r2SCAN on r2SCAN+rVV10 geometries run on hydroxylated cubic bixbyite In₂O₃(111) (3.4 bridging OH/nm²), surface In atom (bonded to 6 O; 1.2 Å below the surface's top heavy atom; one of 10 alike) finished: In Bader charge (ground state) = 1.95 e, Bader charge of In with the core hole (hole charge included) = 2.38 e, range of initial-state In 3d5/2 core-level shifts among like atoms (max − min) = 0.49 eV
r²SCAN run on IGZO [P2/m, no. 10], Zn self-interstitial, Ga and Zn ordered in rows, charge +2, on the In site with 6 O at 2.17 to 2.23 Å, atom: In with 4 O at 2.05 to 2.12 Å, 3 Zn at 2.47 to 2.95 Å and 1 Ga at 2.95 Å, part of the defect (remark: metastable, as the same atoms form a lower defect) finished: net Bader charge on In in the ground state = 1.78 e
r²SCAN run on gallium nitride [P6₃mc, no. 186], In substituting for Ga at an IDB*-type inversion domain boundary on (101̄0), charge state 0 finished: Bader charge of In at the site nearest the fault plane = 1.58 e, d_min(In–X) at the site nearest the fault plane, X = any neighboring atom = 2.083 Å, net atomic charge of In from Bader analysis, far from the fault = 1.58 e, nearest-neighbor distance of In far from the fault = 2.103 Å, relaxation volume far from the fault = 7.5 Å³
r2SCAN on r2SCAN+rVV10 geometries run on bare Co(0001), In atom (in CH3In; bonded to C, and to 3 Co of the surface) of reacted InMe3 (split into CH3In (on Co) and 2 × CH3 (on Co)), coverage 1.19 per nm² (remark: other products may be lower) finished: In Bader charge (ground state) = 0.64 e, Bader charge of In with the core hole (hole charge included) = 0.53 e, screening electrons gained by the adsorbate with the core hole (Bader count, which overstates charge transfer) = 1.10